Computed values

| Compound | System | Method | Remark | Result |
|---|---|---|---|---|
| amorphous SiO<sub>2</sub> with 4.1 OH/nm² | reaction O-H* + Ru(EtCp)2 → O-Ru(EtCp)* + EtCpH (Ru(EtCp)2 = bis(ethylcyclopentadienyl)ruthenium) at a full inhibitor layer of CF3COOH (bound by CF3COOH + OH* → C2O2F3* + H2O; 3.4 per nm²), surface cell area 1.45 nm² | HSE06-D3(BJ)//r2SCAN+rVV10 | not checked against measurements; a higher saddle may lie on the way; crowded by its periodic images; from a constrained structure, not a true saddle; one patch of a glass that a learned potential made; the slab has a lower form | activation energy E<sub>a</sub> referenced to the adsorbed state 4.05 eV |
| clean GaAs(110) surface | reaction Te (adatom) + As (top layer) → Te (top layer) + As (adatom) (an adatom's exchange into the top layer), 1.35 nm² supercell | RPBE//r2SCAN+rVV10 | not checked against measurements; a spin crossing wasn't calculated; its electronic state is in doubt | reaction barrier 0.99 eV; reverse barrier 0.90 eV |